Calculated properties

compound; space group; case; method; remark; result
bare Co(0001); -; "surface Co atom (bonded to 9 Co, and to Cl of the adsorbate; 0.1 Å above the adsorbate-free surface's top heavy atom; one of 9 alike) beside reacted PCl3 (split into P (on Co) and 3 × Cl (on Co)), coverage 1.19 per nm²"; RPBE ΔSCF on r²SCAN+rVV10 geometries; "its lab check passed, but had no case like this; other products may be lower; about the mean of a spin-split line"; E_B(Co 2p3/2) − E_B(substrate Co 2p3/2) -0.19 eV
amorphous In-Zn-O with In:Zn = 2:1; -; "O atom (bonded to 3 In and 1 Zn; 1.78 Å from the defect) at interstitial H (charge -1; as a hydroxyl; nearest metals Zn at 2.4 Å, In at 2.6 Å, In at 2.7 Å, Zn at 2.8 Å and In at 2.9 Å)"; DFT-r2SCAN; "such values missed their lab check; a learned potential made the glass; it may ionize in a larger cell; metals trap two of the electrons, and in HSE06 such forms are almost never as stable as charge +1; includes a lasting rearrangement of the glass"; "¹⁷O C_Q 1.71 MHz; η_Q 0.84"
gaseous CoCp(CNMe); -; name: (cyclopentadienyl)(methyl isocyanide)cobalt; binary-encounter-Bethe (BEB) theory on G0W0 levels//ωB97X-D3(BJ); not checked against measurements; "total electron-impact ionization cross section at 8 eV 0.408 Å²; total electron-impact ionization cross section at 10 eV 1.44 Å²; total electron-impact ionization cross section at 12 eV 2.47 Å²; total electron-impact ionization cross section at 15 eV 4.94 Å²; total electron-impact ionization cross section at 20 eV 9.53 Å²; total electron-impact ionization cross section at 30 eV 16.5 Å²"
bilayer of a-Al2O3 on top of a-In3GaZn2O8; -; "O vacancy with added H and F (charge +2; 1.5 Å into the amorphous Al2O3 from the interface; nearest its centre are F at 1.2 Å, Al at 1.4 Å and O at 1.7 Å) in a stack"; PBEsol on HSE06 geometries; "atoms' shifts narrowly missed their lab check; one small model of the interface; includes a wider rearrangement of the stack"; "initial-state Al 2p XPS shift produced by the defect at a single atomic site 3.8 Å from its center 0.68 eV; initial-state Al 2p XPS shift produced by the defect at a single atomic site 4.0 Å from its center 0.93 eV; initial-state O 1s XPS shift produced by the defect at a single atomic site 4.0 Å from its center 0.53 eV; initial-state O 1s XPS shift produced by the defect at a single atomic site 4.3 Å from its center 0.14 eV; initial-state O 1s XPS shift produced by the defect at a single atomic site 4.4 Å from its center 0.77 eV; initial-state Al 2p XPS shift produced by the defect at a single atomic site 4.6 Å from its center 0.88 eV"
OH/D0_23-ZrAl3(110) (Al-terminated); -; -; optB88-vdW//rev-vdW-DF2; the same calculation in rev-vdW-DF2 missed its lab check; ΔE_f [H2O(g)/H2(g) reference] -1.75 eV
amorphous In-Ga-O with In:Ga = 2:1; -; Ga atom (bonded to 4 O at 1.83 to 1.87 Å), defect-free, quenched sample 8; HSE06 on r²SCAN geometries; "such values missed their lab check; a learned potential made the glass"; quadrupole interaction constant C_Q of the ⁷¹Ga nucleus 15.2 MHz
zincblende CdTe; F-43m; In_Cd–V_Te, charge +1; DFT-r2SCAN; such values missed their lab check, which had only other elements; "initial-state Te 3d core-level binding-energy shift relative to the perfect crystal, averaged over 3 atoms 3.8 Å from the defect center 0.07 eV; initial-state Cd 3d core-level binding-energy shift relative to the perfect crystal, averaged over 3 atoms 3.9 Å from the defect center 0.63 eV; initial-state Te 3d core-level binding-energy shift relative to the perfect crystal, averaged over 6 atoms 4.8 Å from the defect center 0.35 eV; initial-state Te 3d core-level binding-energy shift relative to the perfect crystal, averaged over 3 atoms 5.5 Å from the defect center 0.40 eV"
clean GaAs(110); -; "reaction PH3(g) → PH2* + H* (dissociative adsorption; PH2 goes to the Ga atom and H to the P atom) at two bonded surface atoms (bare Ga and bare P), 1.35 nm² cell"; transition-state theory on HSE06-D3(BJ)//r²SCAN+rVV10; r2SCAN+rVV10 missed its lab check on barriers; "log10 of the gas-surface reaction rate in s⁻¹ per free site at a reactant gas pressure of 1 Torr and 400 °C 0.2; log10 of the gas-surface reaction rate in s⁻¹ per free site at a reactant gas pressure of 1 Torr and 550 °C 0.7; log10 of the gas-surface reaction rate in s⁻¹ per free site at a reactant gas pressure of 1 Torr and 700 °C 1.0; log10 of the surface reaction rate constant in s⁻¹, starting from the adsorbed state, at 400 °C 3.5; log10 of the surface reaction rate constant in s⁻¹, starting from the adsorbed state, at 550 °C 5.2; log10 of the surface reaction rate constant in s⁻¹, starting from the adsorbed state, at 700 °C 6.3"
initially adsorbate-free p(2×2) asymmetric-dimer Si(100) slab with F added at an areal density of 13.5 nm⁻²; -; one impact of a neutral 15 eV Ar atom, incident along the normal, on a line that passes 0.72 Å from F 1.0 Å above the top and 1.81 Å from Si 0.2 Å below the top, slab at 0 K, depths below the host's highest atom, negative above it; r²SCAN molecular dynamics; one trajectory, not a mean; "depth of the incident particle at 1.3 fs -4.16 Å; depth of the incident particle at 8.9 fs -3.51 Å; depth of the incident particle at 16.7 fs -2.87 Å; depth of the incident particle at 25.5 fs -2.24 Å; depth of the incident particle at 39.7 fs -1.72 Å; depth of the incident particle at 55.8 fs -1.43 Å"
short-circuited Mo(110)/ZrO2(001)/Mo(110) capacitor with a polar Pca2_1 film; -; 8 cation planes thick, bcc Mo strained to fit the film, abrupt single-domain model, polarization counted from cubic fluorite, with 1/2 O removed and 1/2 N added for each outermost cation at its top interface, polarized toward the top interface; PBEsol with a finer k-mesh on r²SCAN+rVV10 geometries; "not checked against measurements; includes any change in the interface's reconstruction"; energy change from the stoichiometric interface (relative to O2 and N2 at 0 K, uncorrected) 1.82 eV per O replaced
reaction Hf(cyclo[C(CH2)CHCHCHCH])(CH3O)(MeCp)(CH3)* → Hf(CH3O)(MeCp)(CH3)* + cyclo[C(CH2)CHCHCHCH]* on Si-terminated HfSi(210) (axes b < c < a); -; -; rev-vdW-DF2; -; "breaking Hf-C bond distance at the TS 2.55 Å; TS imaginary mode frequency with a frozen slab (absolute value) 154 cm^-1; Q_ads^TS (Bader, net) -1.13 e; ΔZPE‡ (forward) -0.01 eV"
an O vacancy near the interface of SiO2 on Si0.75Ge0.25(001) strained to Si; -; 5.7 Å into the amorphous SiO2 from interface 1, total charge +1, reaction: Si-H-Si → Si-Si + H on a nearby anion; HSE06 + transition-state theory with a kT/h prefactor; "one path at one site in one model; the products have a lower arrangement; not checked against measurements"; "decadic logarithm of the ZPVE-corrected rate constant of the reverse reaction in s⁻¹ at 125 °C -4.2; decadic logarithm of the ZPVE-corrected rate constant of the reverse reaction in s⁻¹ at 400 °C 3.0"
gaseous TaCl4(OtBu); -; name: (tert-butoxo)tetrachlorotantalum; G0W0@ωB97X-D3(BJ)//ωB97X-D3(BJ); not checked against measurements; "IE of occupied level 13, numbered from the top with degenerate levels merged 13.9 eV; IE of occupied level 14, numbered from the top with degenerate levels merged 14.3 eV; IE of occupied level 15, numbered from the top with degenerate levels merged 14.4 eV; IE of occupied level 16, numbered from the top with degenerate levels merged 15.0 eV; IE of occupied level 17, numbered from the top with degenerate levels merged 16.4 eV; IE of occupied level 18, numbered from the top with degenerate levels merged 17.2 eV"
elementary step CC(O)CHC(CF)O* → CC(O)CHC(C)O* + F* on the Al/Cu-terminated η2-CuAl(001) surface, with cell axes ordered b < c < a; -; -; r²SCAN+rVV10//rev-vdW-DF2; "not checked against measurements; the surface itself rearranges"; reaction energy E_rxn, non-interacting separate adsorbates -2.06 eV
cubic Y2O3; -; N_O–N_O, charge +4, C1 symmetry, atom: one of the defect's two N, with 1 N and 3 Y as neighbours; DFT-r2SCAN; -; "on-site force constant along the stiffest axis (all other atoms fixed) 122.0 eV/Å²; on-site force constant along the intermediate principal axis (all other atoms fixed) 6.43 eV/Å²; on-site IFC (softest axis, other atoms fixed) 1.51 eV/Å²"
4H-SiC; -; As_Si–Cl_C, 4H polytype, charge -1, spin 1/2, on the hexagonal site of C and the hexagonal site of Si, about C1 symmetry, nucleus: As with 3 C at 1.91 Å and 3 Si at 2.52 to 2.53 Å, part of the defect, 4.18 Å from the atom with the most spin; r²SCAN on HSE06 geometries; -; "quadrupole coupling constant e²qQ/h of ⁷⁵As -204 MHz; spin-up minus spin-down electron count in the atom's Voronoi cell 0.000 electrons"
bilayer of a-HfO2 on top of a-In3GaZn2O8; -; "O atom (bonded to 1 H at 0.97 Å, 2 Hf at 2.16 to 2.27 Å and 1 Zn at 2.19 Å; bonded to the added H; 1.0 Å into the amorphous HfO2 from the interface) at an O vacancy with added 2 H (charge +4; 0.7 Å into the amorphous HfO2 from the interface) in a stack"; HSE06 ΔSCF; "atoms' shifts narrowly missed their lab check; one small model of the interface; includes a wider rearrangement of the stack; the passivant doesn't stay bonded at the defect"; oxygen 1s binding energy minus its average over the interior of the amorphous HfO2 lacking the defect 2.19 eV
free-standing (210) slab of antipolar orthorhombic (Pbca) ZrO2 with 8 cation layers; -; indexed on a 10.1 × 5.3 × 5.1 Å cell, with 3 H2O taken up on each face per 74 Å² cell; r²SCAN on r²SCAN+rVV10 geometries; "not checked against measurements; sensitive to the arrangement of H"; size of the vacuum-level shift from one face to the other 0.01 eV
ZnTe (F-43m) with Br on 6.25% of the Te sites (1.1×10²¹ cm⁻³); -; periodic array of neutral dopants, at the undoped r2SCAN+rVV10 lattice, no spin-orbit coupling; DFT-r2SCAN; the same calculation in HSE06 missed its lab check; calculated band gap change of the undoped host at the same electron concentration in a jellium background -0.015 eV
C2H5 on Ru(0001) in the presence of preadsorbed Cp (1.9 × 10¹⁴ cm⁻²); -; 1.59 nm² cell; RPBE//rev-vdW-DF2; the same calculation in rev-vdW-DF2 missed its lab check on clean surfaces; ΔE_f [CH4(g)/H2(g) reference] 1.98 eV
Cu(100) surface bearing a layer of atomic H; -; 15.4 H atoms/nm²; BEEF-vdW on rescaled rev-vdW-DF2 geometries; the same calculation in rev-vdW-DF2 missed its lab check on pure metals; mean E_ads per H vs. ½ H2(g), negative = exothermic 0.20 eV
α-cristobalite SiO2(101) with a single-silanol density of 4.9 nm⁻²; -; band of the O-H stretch of OH bonded to Si (2 modes per cell) at the reacting site after the step O-SiMe3* + WF6 → O-WF5* + SiMe3F (earlier: SiMe3(NMe2) binds at O-H and loses NMe2 as HNMe2), 1.6 nm² cell; r²SCAN+rVV10; "not checked against measurements; the product may have lower forms"; surface-normal component of the infrared intensity per cell 62 km/mol
an extra Ag atom in organosilicate glass (SiCOH) with one methyl group to three Si; -; charge 0, mean over cells' lowest sites; DFT-r2SCAN; "this method missed its lab check; the glass is a bond-switching model"; d_min(Ag–X), X = any neighbouring atom 2.88 Å
the reaction SiH3N(CH3)2* → N(CH3)2* + SiH3* on Si-terminated PtSi(011) (axes b < a < c) precovered with 3.8 N(CH3)2 per nm²; -; 1.58 nm² cell; RPBE//rev-vdW-DF2; any barrier to entering the layer is left out; transition-state energy relative to the gas-phase reactant 2.05 eV
Si3H8* → SiH3SiH2SiH2* + H* elementary reaction on Si-terminated IrSi ((011) facet, axes b < a < c) with an Cl precoverage of 8.9 per nm²; -; 1.57 nm² cell; rev-vdW-DF2; "this method missed its lab check on clean surfaces' barriers; the saddle has no imaginary mode on a rigid slab; any barrier to entering the layer is left out; DFT didn't follow the whole path"; transition-state energy relative to the gas-phase reactant -0.08 eV
SiO2 on 4H-SiC(0001) and (000-1); -; "C atom (bonded to 1 C at 1.37 Å and 2 Si at 1.78 Å; bonded to the added C; 5.9 Å into the 4H-SiC from the interface at the Si face (0001) of 4H-SiC) at interstitial C (charge 0; spin moment 2 μB; 6.8 Å into the 4H-SiC from the interface at the Si face (0001) of 4H-SiC) in a stack"; HSE06 ΔSCF; "atoms' shifts narrowly missed their lab check; one small model of the interface; the mean of any spin-split line"; C 1s XPS peak shift toward higher binding energy relative to the mean line inside defect-free 4H-SiC -0.31 eV
gaseous GeCl3(SMe); -; name: trichloro(methanethiolato)germane; G0W0@ωB97X-D3(BJ)//ωB97X-D3(BJ); -; "IE of occupied level 1, numbered from the top with degenerate levels merged 10.1 eV; IE of occupied level 2, numbered from the top with degenerate levels merged 11.5 eV; IE of occupied level 3, numbered from the top with degenerate levels merged 12.0 eV; IE of occupied level 4, numbered from the top with degenerate levels merged 12.1 eV; IE of occupied level 5, numbered from the top with degenerate levels merged 12.6 eV; IE of occupied level 6, numbered from the top with degenerate levels merged 13.0 eV"
trigonal ZrS2; P-3m1; 1T polytype, in shear on (0001) along [2-1-10], other stresses relaxed; r²SCAN+rVV10; the indices depend on the axes' setting, which may be turned 180° about c from the usual one; "ε_⊥ (normal to the slip plane) at shear strain γ = 1.4% 0.0 %; ε_⊥ (normal to the slip plane) at shear strain γ = 3.5% 0.2 %; ε_⊥ (normal to the slip plane) at shear strain γ = 5.2% 0.5 %; ε_⊥ (normal to the slip plane) at shear strain γ = 6.1% 0.7 %; ε_⊥ (normal to the slip plane) at shear strain γ = 7% 0.9 %; ε_⊥ (normal to the slip plane) at shear strain γ = 8.7% 1.3 %"
N-doped CdTe (F-43m, 9.0×10²⁰ cm⁻³, 6.25% of Te sites substituted); -; periodic array of neutral dopants, at the undoped r2SCAN+rVV10 lattice, no spin-orbit coupling; HSE06 on r²SCAN geometries; not checked against measurements; scattering potential of the dopant for valence band holes (product of cell volume and r.m.s. matrix element, wave vector change 0.68 Å⁻¹, 0.19 eV from the band edge) 46 eV Å³
TaN; P-62m; Os on N's site, rich limits set by the pure elements or spontaneous vacancies, ignoring other compounds; DFT-r2SCAN; "not checked against measurements; may not be converged with the cell's size"; "Os impurity formation energy in the Ta-rich limit, referenced to bulk Os 6.17 eV; Os impurity formation energy in the N-rich limit, referenced to bulk Os 8.87 eV"
reaction AlH3(N(CH3)3)* → AlH3* + N(CH3)3* on Al/Sc-terminated Al3Sc(111) precovered with 2.5 Me-amd per nm²; -; 2.03 nm² cell, Me-amd: N,N'-dimethylacetamidinate; optB88-vdW//rev-vdW-DF2; "the same calculation in rev-vdW-DF2 missed its lab check on clean surfaces' barriers; the layer rearranges into a higher form than its reference, and a lower one may exist; only an estimate, as no saddle converged; the clean surface's cell may differ in width"; transition-state energy relative to that on the clean surface, both referenced to the gas phase 0.18 eV
wurtzite ZnO; P6_3mc; Ag_Zn–Li_i, charge +1, spin 1/2, about Cs symmetry, nucleus: Ag with 4 O at 2.03 to 2.38 Å and 1 Li at 2.60 Å, part of the defect and with the most spin; DFT-HSE06; "transition-metal guests' couplings missed their lab check; the orbital term is left out, and may be large"; "¹⁰⁷Ag A-tensor principal component (smallest in magnitude) -30.7 MHz; second-strongest principal component of the silver-107 hyperfine interaction -43.4 MHz; largest-magnitude principal value of A(¹⁰⁷Ag) -122 MHz; A_iso,cp(¹⁰⁷Ag) 13.9 MHz"